Q: What does PET-OMat-S+D3(BJ) (machine-learned potential) give for trigonal AlGaTeSe (space group P3m1)?
A: The Hill shear modulus is 16.75 GPa, the E_VRH is 41.81 GPa, the highest Gamma-point phonon wavenumber of the calculated cell is 398.4 1/cm and the energy of mixing ΔE_mix (reference states: Ga2TeSe and Al2TeSe, both in space group P-6m2) is -10.49 meV atom⁻¹.

Task: estimate the PET-OMAD-S (machine-learned potential) result for zinc-blende copper(I) chloride(110) (film thickness 7.5 Å).
Answer: surface energy γ 0.03 J m-2

Q: What does HSE06@PBE give for Se substituting for S (site 3 of 3) in Mo4S3Te5 (space group Cm) (1 in 6)?
A: The calculated largest gap near EF is 1.009 eV and the calculated energy separation between the highest filled and lowest empty states is 1.009 eV.

Q: What does vdW-DF-cx give for orthorhombic CuInSnO4 (space group Imma)?
A: The calculated band gap is 0.00 eV.

Q: What does LDA give for a (110) slab of tetragonal tin disulfide (SnS2) (space group I-42d) (film thickness 7.6 Å)?
A: The surface energy γ is 0.71 J m-2.

Q: What does HSE06 give for Ge_As (next to 1 Ga and 3 In) in rhombohedral In2Ga2PAs3 (space group R3m) (8.33% Ge-doped) (remark: doubtful)?
A: The total spin moment ms of the cell is 0.000 μB and the largest atomic spin magnetic moment is 0.000 μB.

Task: estimate the PBEsol result for the (11-20) surface of SbTiO3 (space group R3m) (8.5 Å film).
Answer: DOS near EF (about ±0.2 eV) 0.502 states/eV per atom, degree of spin polarisation around EF 13.65 % and largest atomic spin magnetic moment 0.368 μB

Task: estimate the PET-MAD-S 1.6 (machine-learned potential) result for cubic calcium fluoride (CaF2) (space group Fm-3m).
Answer: ΔHf -4.27 eV atom⁻¹
Measurements on CaF2 (Fm-3m) find a formation enthalpy of -291.5 kcal/mol (298 K).

Task: estimate the PET-MAD-S 1.6 (machine-learned potential) result for tetragonal Li3TlTe2Se (space group P4/mmm).
Answer: K0 30 GPa

Task: estimate the PBEsol result for a thin film exposing the (110) face of titanium aluminide (TiAl) (roughly 8 Å in thickness, a {100} face of the cubic parent, outermost aluminum substituted with mercury).
Answer: DOS near EF (about ±0.2 eV) 1.191 states/eV per atom, degree of spin polarisation around EF 0.82 % and largest atomic spin magnetic moment 0.156 μB

Task: estimate the HSEsol result for Mo3InTe3 (space group P63/m).
Answer: calculated band gap 0.00 eV
As measured, it has a band gap of 0 eV (a metal, no gap).

Q: What does PBEsol give for orthorhombic SnSi3(001) (space group Pmma) (H-terminated 11.4 Å slab)?
A: The DOS near EF (about ±0.2 eV) is 0.051 states/eV per atom and the surface energy referenced to the bulk and molecular H2 is 0.692 J m-2.

Task: estimate the r2SCAN+rVV10 result for neutral V_W in 2H-tungsten diselenide (Se-rich limit, 24-atom supercell) (remark: doubtful: it includes the strain energy of another functional's geometry).
Answer: E_f 3.18 eV

Q: What does r2SCAN+D3(BJ) give for a thin film exposing the (111) face of lutetium dihydride (LuH2) (about 14 Å thick, with nitrogen in place of the outermost hydrogen)?
A: The WF is 6.46 eV.

Q: What does PET-OMat-S (machine-learned potential) give for AlWMo (space group I4mm)?
A: The volume is 15.7 Å³/atom.

Task: estimate the r2SCAN+rVV10 result for Se_Cl in monoclinic manganese chloride (MnCl2) (space group C2/m) (1-in-24 replacement) (remark: doubtful: it includes the strain energy of another functional's geometry).
Answer: energy of substitution 2.45 eV

Q: What does PBE give for the (001) surface of karrooite (MgTi2O5) (space group Cmcm) (5.0 Å film)?
A: The E_vac − E_CBM is 3.18 eV.

Task: estimate the LDA result for tetragonal PtNi3Al4 (space group P4/mmm).
Answer: DOS near EF (about ±0.2 eV) 0.407 states/eV per atom

Task: estimate the r2SCAN result for PbSnO2 (space group P4mm) (remark: doubtful: it includes the strain energy of another functional's geometry).
Answer: ΔHf -1.35 eV atom⁻¹

Q: What does PBEsol give for rhombohedral CaSn3Ta4O14 (space group R-3m)?
A: The volume is 13.4 Å³/atom.

Q: What does r2SCAN give for neutral Zr_In in Zr2InC MAX phase (space group P6_3/mmc) (32 atoms per supercell)?
A: The DOS near EF (about ±0.4 eV) is 0.431 states/eV per atom.

Q: What does SevenNet-0 (machine-learned potential) give for rhombohedral NaNCO(11-20) (space group R3m) (film thickness 3.5 Å)?
A: The surface energy γ is 0.15 J m-2.

Q: What does PBEsol give for monoclinic ZrTaNbGa9 (space group Cm)?
A: The average nearest-neighbor distance around Ta (CN = 12) is 2.833 Å and the average nearest-neighbor distance around Nb (CN = 12) is 2.832 Å.

Q: What does PBEsol give for monoclinic Sr3Mg5AlSb6 (space group C2/m) (pair in the far arrangement)?
A: The shortest Al···Al pair distance d_min is 6.229 Å.

Q: What does revPBE give for a thin film exposing the (100) face of zirconium dioxide (ZrO2) (ca. 10 Å thick)?
A: The E_vac − E_CBM is 3.42 eV.

Q: What does r2SCAN give for beta-tin nitride(0001) (film thickness 8.6 Å)?
A: The E_vac − E_CBM is 5.61 eV.

Task: estimate the r2SCAN result for neutral V_Se (site 4 of 4) in monoclinic TaNb3Se8 (space group P2/m) (24 atoms per supercell).
Answer: DOS near EF (about ±0.4 eV) 0.568 states/eV per atom

Q: What does PBE+D3(BJ) give for Se_Br in CdI2-type magnesium bromide (-0.5% (0001) epitaxial strain, dopant fraction 1/18)?
A: The energy of substitution is 2.80 eV.

Q: What does PBE give for tetragonal CsKBr2 (space group P4/mmm)?
A: The volume is 38.3 Å³/atom.

Q: What does r2SCAN+D4 give for monoclinic MgCdI4 (space group C2/m)?
A: The volume is 35.8 Å³/atom.

Task: estimate the PET-OMat-S+D3(BJ) (machine-learned potential) result for a sheet of BiSbSe2Te (space group R3m) (3 layers).
Answer: energy of cleavage 0.38 J m-2

Task: estimate the PBEsol result for monoclinic MnFeAlGaF10 (space group Cm).
Answer: largest atomic spin magnetic moment 4.648 μB and energy of mixing ΔE_mix (reference states: MnFeGa2F10 and MnFeAl2F10, both in space group C2/m) -0.874 meV atom⁻¹